{"formula": "Nb4O5S5", "sg": "No. 2", "xc": "DFT-PBE", "E_form [eV atom⁻¹]": -1.57}
{"formula": "Mg2ZrSiO6", "sg": "Pmm2", "xc": "DFT-PBEsol", "E_form [eV atom⁻¹]": -2.68}
{"formula": "Hg3In2S6", "sg": "No. 156", "xc": "PET-OMat-S (machine-learned potential)", "remark": "doubtful: it includes the strain energy of another functional's geometry", "E_form [eV atom⁻¹]": -0.27}
{"formula": "MgIn3", "sg": "Pm-3m", "xc": "DFT-PBEsol", "E_form [eV atom⁻¹]": -0.07}
{"formula": "CdSiP2", "sg": "No. 160", "xc": "DFT-PBEsol", "E_form [eV atom⁻¹]": -0.01, "measured": "CdSiP2 (I-42d): formation enthalpy = -108.8 kJ/mol"}
{"formula": "Cd2SSe", "sg": "Cm", "case": "Cm order with 44% unlike pairs", "xc": "DFT-PBEsol", "E_form [eV atom⁻¹]": -0.60}
{"formula": "HfNbO4", "sg": "Pc", "xc": "SevenNet-l3i5 (machine-learned potential)", "E_form [eV atom⁻¹]": -2.89}
{"formula": "rock-salt ZnO", "sg": "No. 225", "xc": "DFT (LDA)", "E_form [eV atom⁻¹]": -1.59, "measured": "ZnO (wurtzite, P63mc): formation enthalpy = -83.2 kcal/mol"}